{"formula": "hydroxylated m-HfO2(001) slab with 7.6 bridge-bonded OH per nm² of surface", "case": "surface O atom (bonded to 2 Hf, and to Hf of the adsorbate; 0.7 Å below the adsorbate-free surface's top heavy atom) beside the adsorbed product of the step O-H* + HfCl4 → O-HfCl3* + HCl, adsorbed at an areal density of 0.95/nm²", "xc": "r²SCAN ΔSCF on r²SCAN+rVV10 geometries", "remark": "its lab check passed, but had no case like this; the product may have lower forms", "BE(O 1s) relative to E_vac of the surface prior to adsorption (single-line experimental calibration) [eV]": 535.02, "O 1s chemical shift referenced to the substrate's own O 1s line [eV]": -0.28, "O 1s initial-state shift vs. the substrate line [eV]": -0.32, "O 1s core-level shift from the substrate line (final-state part only) [eV]": 0.04}
{"formula": "clean Mo(110)", "case": "O atom (in CO; bonded to C, and to Mo of the surface) of reacted COS (split into CO (on Mo) and S (on Mo)), adsorbed at an areal density of 0.89/nm²", "xc": "r²SCAN ΔSCF on r²SCAN+rVV10 geometries", "remark": "its lab check passed, but had no case like this; other products may be lower", "O 1s binding energy (referenced to the Fermi level, calibrated to one measured line) [eV]": 530.94}
{"formula": "a-InGaZnO4 with OH coverage of 6.9 nm⁻²", "case": "surface O atom (bonded to 2 H and 2 Zn; donating an H bond to F, donating an H bond to O; 0.1 Å below the adsorbate-free surface's top heavy atom) beside reacted MoF6 (turned into F6MoO (with O from the slab, on In and Zn)), adsorbed at an areal density of 0.86/nm²", "xc": "HSE06 ΔSCF on r²SCAN+rVV10 geometries", "remark": "its lab check passed, but had no case like this; one small patch, and a learned potential made the glass; the surface is metastable, as it has a lower form; other products may be lower", "BE(O 1s) relative to E_vac of the surface prior to adsorption (single-line experimental calibration) [eV]": 538.64, "O 1s chemical shift referenced to the substrate's own O 1s line [eV]": 4.11}
{"formula": "low-cristobalite SiO2 (101) facet terminated by single silanols at 4.9/nm²", "case": "O atom (in C8H11O2Si; bonded to C and Si; accepting an H bond from O; one of 2 alike) of the adsorbed product of the step O-H* + SiPh(OMe)3 → O-SiPh(OMe)2* + MeOH, adsorbed at an areal density of 0.61/nm²", "xc": "r²SCAN ΔSCF on r²SCAN+rVV10 geometries", "remark": "its lab check passed, but had no case like this; the product may have lower forms", "BE(O 1s) relative to E_vac of the surface prior to adsorption (single-line experimental calibration) [eV]": 538.28, "O 1s chemical shift referenced to the substrate's own O 1s line [eV]": 0.31, "O 1s initial-state shift vs. the substrate line [eV]": 0.37, "O 1s core-level shift from the substrate line (final-state part only) [eV]": -0.06}
{"formula": "clean Cu(111)", "case": "O atom (in Cl3MoO; bonded to Mo) of the adsorbed product of the step MoOCl4 → MoOCl3* + Cl*, adsorbed at an areal density of 1.14/nm²", "xc": "RPBE ΔSCF on r²SCAN+rVV10 geometries", "remark": "its lab check passed, but had no case like this; may be in another magnetic state; the product may have lower forms", "O 1s binding energy (referenced to the Fermi level, calibrated to one measured line) [eV]": 530.00}
{"formula": "hydroxylated α-Al2O3(0001) (15.3 bridging OH/nm²)", "case": "surface O atom (bonded to H and Al, and to Al of the adsorbate; donating 2 H bonds to O; 0.2 Å above the adsorbate-free surface's top heavy atom) beside the adsorbed product of the step O-SiMe3* + AlMe3 → O-AlMe2* + SiMe4 (earlier: SiMe3(NMe2) binds at O-H and loses NMe2 as HNMe2), adsorbed at an areal density of 0.73/nm²", "xc": "r²SCAN ΔSCF on r²SCAN+rVV10 geometries", "remark": "its lab check passed, but had no case like this; the product may have lower forms", "BE(O 1s) relative to E_vac of the surface prior to adsorption (single-line experimental calibration) [eV]": 536.17, "O 1s chemical shift referenced to the substrate's own O 1s line [eV]": 1.93, "O 1s initial-state shift vs. the substrate line [eV]": 1.41, "O 1s core-level shift from the substrate line (final-state part only) [eV]": 0.52}
{"formula": "bare Rh(111)", "case": "O atom (bonded to 3 Rh of the surface; one of 2 alike) of the adsorbed product of the step O2 → O* + O* (O2 dissociates at its O-O bond), coverage 1.01 per nm²", "xc": "RPBE ΔSCF on r²SCAN+rVV10 geometries", "remark": "the product may have lower forms", "O 1s binding energy (referenced to the Fermi level, calibrated to one measured line) [eV]": 529.92}
{"formula": "H-terminated Ge(100)-(2×1) (one H per dimer atom)", "case": "O atom (in ClMoO2; bonded to Mo; one of 2 alike) of the adsorbed product of the step Ge-H* + MoO2Cl2 → Ge-MoO2Cl* + HCl, adsorbed at an areal density of 0.78/nm²", "xc": "HSE06 ΔSCF on r²SCAN+rVV10 geometries", "remark": "its lab check passed, but had no case like this; the product may have lower forms; less sure, as electrons probably drifted into a level that the hole pulls down", "BE(O 1s) relative to E_vac of the surface prior to adsorption (single-line experimental calibration) [eV]": 535.06}
{"formula": "hydroxylated monoclinic ZrO2(-111), with 4.5 bridging OH per nm²", "case": "surface O atom (bonded to 2 H and Zr; donating an H bond to N; 0.7 Å above the adsorbate-free surface's top heavy atom) beside reacted benzotriazole (split into C6H4N3 (on Zr) and H (on O)), coverage 0.75 per nm²", "xc": "PBEsol ΔSCF on r²SCAN+rVV10 geometries", "remark": "its lab check passed, but had no case like this; other products may be lower", "BE(O 1s) relative to E_vac of the surface prior to adsorption (single-line experimental calibration) [eV]": 537.44, "O 1s chemical shift referenced to the substrate's own O 1s line [eV]": 2.61}
{"formula": "orthorhombic Hf0.5Zr0.5O2 between W(001) electrodes", "case": "O atom (bonded to 2 Zr at 2.10 to 2.13 Å and 2 Hf at 2.15 to 2.35 Å; 4.4 Å into the orthorhombic Hf0.5Zr0.5O2 from the electrode's outer plane that the polarization points away from) in a stack", "xc": "PBEsol ΔSCF on r²SCAN geometries", "remark": "atoms' shifts narrowly missed their lab check; one small model of the interface; the oxide's binding energies are probably too high", "O 1s binding energy relative to the Fermi level, calibrated to one measured line [eV]": 531.69}
{"formula": "Si(100)-(2×1), with one Cl on each dimer atom", "case": "O atom (in C2HF3O2; bonded to C, and to Si of the surface) of reacted CF3COOH (inserted into a surface Si-Si bond), coverage 0.85 per nm²", "xc": "HSE06 ΔSCF on r²SCAN+rVV10 geometries", "remark": "other products may be lower", "BE(O 1s) relative to E_vac of the surface prior to adsorption (single-line experimental calibration) [eV]": 537.65}
{"formula": "(0001)-oriented wurtzite-phase ZnO, surface-hydroxylated to 5.6 bridging OH groups/nm²", "case": "surface O atom (bonded to H and 2 Zn; accepting an H bond from O; 0.2 Å above the adsorbate-free surface's top heavy atom) beside the adsorbed product of the step O-H* + GaMe3 → O-GaMe2* + CH4, adsorbed at an areal density of 0.92/nm²", "xc": "r²SCAN ΔSCF on r²SCAN+rVV10 geometries", "remark": "its lab check passed, but had no case like this; the slab has an unscreened polarization field; the slab's own field lowers the top's lines by roughly 0.2 eV against the substrate's; the product may have lower forms", "BE(O 1s) relative to E_vac of the surface prior to adsorption (single-line experimental calibration) [eV]": 534.46, "O 1s chemical shift referenced to the substrate's own O 1s line [eV]": 1.18, "O 1s initial-state shift vs. the substrate line [eV]": 0.14}
{"formula": "clean TiN(100) slab", "case": "O atom (bonded to C, and to Ti of the surface) of intact adsorbed CF3COOH, adsorbed at an areal density of 0.86/nm²", "xc": "r²SCAN ΔSCF on r²SCAN+rVV10 geometries", "remark": "its lab check passed, but had no case like this; at best metastable, as a reacted form is lower", "O 1s binding energy (referenced to the Fermi level, calibrated to one measured line) [eV]": 531.70}
{"formula": "HfO2/SiO2 (both amorphous) between (001)-oriented TiN electrodes with O added at an areal density of 1.7 nm⁻²", "case": "O atom (bonded to 1 Si at 1.59 Å and 1 Ti at 1.85 Å with an angle of 157°; 2.0 Å into the amorphous SiO2 from the electrode's outer plane) in a stack", "xc": "r²SCAN ΔSCF", "remark": "atoms' shifts narrowly missed their lab check; one small model of the interface; the oxide's binding energies are probably too high", "O 1s binding energy relative to the Fermi level, calibrated to one measured line [eV]": 530.57}
{"formula": "amorphous Al2O3 layer between (110)-oriented molybdenum electrodes with an additional 6.2 oxygen atoms per square nanometre", "case": "O atom (bonded to 3 Al at 1.72 to 1.82 Å; 2.4 Å from the defect's centre; 3.5 Å into the amorphous Al2O3 from the electrode's outer plane) at an O vacancy (3.9 Å into the amorphous Al2O3 from the electrode's outer plane) in a stack", "xc": "LAK ΔSCF on r²SCAN geometries", "remark": "atoms' shifts narrowly missed their lab check; one small model of the interface; the stack has a lower, rebuilt form; includes a wider rearrangement of the stack; the oxide's binding energies are probably too high", "O 1s binding energy relative to the Fermi level, calibrated to one measured line [eV]": 532.73}
{"formula": "Ru(0001) slab with an ordered (2×2) overlayer of O adatoms in threefold hcp positions (¼ monolayer)", "case": "surface O atom (bonded to 2 Ru, and to C of the adsorbate; 0.5 Å above the adsorbate-free surface's top heavy atom) beside intact adsorbed hexafluorobutadiene, adsorbed at an areal density of 0.99/nm²", "xc": "r²SCAN ΔSCF on r²SCAN+rVV10 geometries", "remark": "its lab check passed, but had no case like this; at best metastable, as a reacted form is lower; a bond of the surface opens", "O 1s binding energy (referenced to the Fermi level, calibrated to one measured line) [eV]": 531.19}